DFT results

formula  theory  remark  result
amorphous Ni–Y–Ta (63 at.% Ni, 24 at.% Y and 13 at.% Ta)  DFT (r2SCAN)  a learned potential made the glass  ρ 8.559 g cm⁻³; mean bond length 2.786 Å; E_form -0.217 eV/atom
amorphous TaLaOx (Ta:La = 87:13)  r2SCAN+rVV10  a learned potential made the glass  ρ 7.312 g cm⁻³; Young's modulus E 86.3 GPa; average cation coordination 5.84; mean bond length 2.058 Å; E_form -3.13 eV/atom